Calculated properties

rev-vdW-DF2 run on Al single atom + V_S(top) + V_S(bottom), same column, in free-standing 1H-NbS2 monolayer, at the transition state for passing through finished: out-of-plane distance from the center plane of the sheet = 1.25 angstrom, q_Bader(Al) = 0.96 e, local magnetic moment on the Al atom from Hirshfeld partitioning = 0.00 μ_B, total magnetic moment = 0 μ_B, shortest Al-S distance = 2.38 angstrom, shortest Al-Nb distance = 2.73 angstrom
r2SCAN+rVV10 run on single Li atom on free-standing graphene with a C monovacancy whose 3 edge atoms are substituted by N, where it lands (remark: this method missed its lab check) finished: out-of-plane distance from the center plane of the sheet = 1.12 angstrom
r2SCAN+rVV10 run on single Ca atom on free-standing monolayer 1H-MoS2 with a single Mo vacancy, where it lands (remark: this method missed its lab check) finished: out-of-plane distance from the center plane of the sheet = 3.03 angstrom
r2SCAN+rVV10 run on one Na atom on free-standing monolayer 1H-WS2 with a vacancy of one W and all its six S neighbours, where it lands (remark: this method missed its lab check) finished: out-of-plane distance from the center plane of the sheet = 1.74 angstrom